{"compound": "cubic ZrCoP", "space_group": "F-43m", "method": "PBE", "remark": "doubtful", "average electron effective mass [mₑ]": 1.31}
{"compound": "cubic NaSr2O6Br", "space_group": "Fm-3m", "method": "PBE", "average electron effective mass [mₑ]": 0.48}
{"compound": "orthorhombic Ba2SrTi3O9", "space_group": "Cmmm", "system": "at 4 GPa", "method": "PBE", "average electron effective mass [mₑ]": 0.59}
{"compound": "monoclinic Al4Ga4P5As3", "space_group": "Cm", "method": "PBE+D4", "remark": "doubtful", "average electron effective mass [mₑ]": 0.16}
{"compound": "Li2FeO3", "space_group": "Cmc21", "method": "vdW-DF2", "average electron effective mass [mₑ]": 4.29}
{"compound": "trigonal TiSi3C4", "space_group": "P3m1", "method": "PBE", "average electron effective mass [mₑ]": 0.45}
{"compound": "monoclinic MgCdW2O8", "space_group": "P2", "system": "on the lattice of MgZnW2O8", "method": "TPSS", "average electron effective mass [mₑ]": 2.16}
{"compound": "monoclinic Ga5AlN6", "space_group": "Cm", "system": "+4.5% biaxial strain in the (100) plane", "method": "PBEsol+D3(BJ)", "average electron effective mass [mₑ]": 0.14}
{"compound": "monoclinic Ag2GaAlO4", "space_group": "C2/m", "system": "at 5 GPa", "method": "PBE+D3(BJ)", "average electron effective mass [mₑ]": 0.27}
{"compound": "BaSrZrTiO6", "space_group": "Pmm2", "system": "-2.4% uniaxial strain along [001], other dimensions held", "method": "PBEsol", "average electron effective mass [mₑ]": 0.58}
{"compound": "hexagonal boron nitride", "system": "-2% biaxial strain in the (0001) plane", "method": "non-SCC DFTB+LJ (tight binding)", "average electron effective mass [mₑ]": 0.53}
{"compound": "trigonal GaB2N2P", "space_group": "P3m1", "method": "LDA", "average electron effective mass [mₑ]": 0.40}
{"compound": "RbOH", "space_group": "P21/m", "system": "-0.75% biaxial strain in the (010) plane", "method": "PBEsol", "average electron effective mass [mₑ]": 0.42}
{"compound": "tetragonal ScYAl2O6", "space_group": "P4/mmm", "method": "r²SCAN", "average electron effective mass [mₑ]": 0.74}
{"compound": "orthorhombic ordered Sn0.25Si0.75O2", "space_group": "Immm", "method": "PBEsol", "average electron effective mass [mₑ]": 0.34}
{"compound": "orthorhombic Sc2O3 (scandia)", "space_group": "Pbcn", "method": "PBE", "average electron effective mass [mₑ]": 1.47}
{"compound": "LuGa2AlS6", "space_group": "R3", "method": "r²SCAN", "average electron effective mass [mₑ]": 0.40}
{"compound": "rhombohedral Y2ScInN4", "space_group": "R3m", "system": "+1% biaxial strain in the (11-20) plane", "method": "PBE", "remark": "doubtful", "average electron effective mass [mₑ]": 0.37}
{"compound": "Zn5Se4Te", "space_group": "I-4m2", "system": "+1.5% shear strain between [110] and [001]", "method": "r²SCAN", "average electron effective mass [mₑ]": 0.12}
{"compound": "rhombohedral ordered Mg0.2Zn0.8O", "space_group": "R3m", "method": "PBE", "average electron effective mass [mₑ]": 0.17}
{"compound": "trigonal AlBNP", "space_group": "P3m1", "system": "-1% biaxial strain in the (0001) plane", "method": "r²SCAN", "average electron effective mass [mₑ]": 0.42}
{"compound": "KNaMg2As2", "space_group": "P4mm", "system": "+3% biaxial strain in the (100) plane", "method": "PBEsol", "average electron effective mass [mₑ]": 0.11}
{"compound": "orthorhombic AgBiNb2O6", "space_group": "Pmm2", "method": "PBE", "remark": "doubtful: the gap is so narrow that the bands may be inverted", "average electron effective mass [mₑ]": 0.42}
{"compound": "orthorhombic YSc2Ga2N5", "space_group": "Imm2", "system": "+1.6% uniaxial strain along [001]", "method": "r²SCAN", "average electron effective mass [mₑ]": 0.36}
{"compound": "monoclinic TiSi2O6", "space_group": "C2", "method": "PBE", "remark": "doubtful", "average electron effective mass [mₑ]": 5.09}
{"compound": "rhombohedral InGaAl2O6", "space_group": "R3", "system": "+1.5% uniaxial strain along [11-20]", "method": "LDA", "average electron effective mass [mₑ]": 0.31}
{"compound": "Mg2Ti3O8", "space_group": "P63mc", "system": "on the lattice of Mg2Zr3O8", "method": "PBE", "average electron effective mass [mₑ]": 3.19}
{"compound": "hexagonal SnMoS4", "space_group": "P-6m2", "method": "r²SCAN+D3(BJ)", "remark": "doubtful: the gap is so narrow that the bands may be inverted", "average electron effective mass [mₑ]": 0.56}
{"compound": "AlTaO4", "space_group": "C2/m", "system": "-3% biaxial strain in the (001) plane, other dimensions held", "method": "PBE", "average electron effective mass [mₑ]": 1.05}
{"compound": "orthorhombic Ta2S5", "space_group": "Pbam", "method": "PBEsol", "average electron effective mass [mₑ]": 0.40}
{"compound": "monoclinic HfZrTi2S8", "space_group": "Pm", "method": "PBE", "average electron effective mass [mₑ]": 0.48}
{"compound": "trigonal ordered ZnS0.5Se0.5", "space_group": "P3m1", "system": "+0.5% biaxial strain in the (0001) plane", "method": "PBE+D3(BJ)", "average electron effective mass [mₑ]": 0.15}